Simulation summary

Formula & Case & Theory & Re-N bond length (3 nearest N atoms) [Å] & Harmonic rhenium–nitrogen stretch constant for the 3 closest nitrogen atoms [eV/Å²] & d(Re–N) for the 4th nearest N atom [Å] & Re–N stretching force constant for the 4th nearest N atom [eV/Å²] \\
\hline
aluminum nitride (AlN) & Re-for-Al substitution, charge +2, 2 unpaired electrons & DFT-PBEsol & 1.92 & 18.4 & 1.98 & 12.9 \\